Calculated properties

At the DFT-r2SCAN level, a (411)-oriented surface of VPt8 intermetallic [I4/mmm] shows an E_vac − EF of 5.34 eV.
At the DFT-HSE06 level, lanthanum magnesium oxide (La2MgO4) [Cmce] shows a calculated minimum vertical gap between the valence and conduction bands of 4.85 eV, a ρ of 6.34 g/cm^3 and an E_hull (compound itself excluded from the hull) of 58 meV/atom.
According to DFT-r2SCAN, Zr3Fe8Cu [R3m] has a volume of 14.2 Å³ per atom.
According to DFT-r2SCAN, gallium niobium oxide (Ga4NbO8) [C2/m] has a volume of 11.5 Å³ per atom.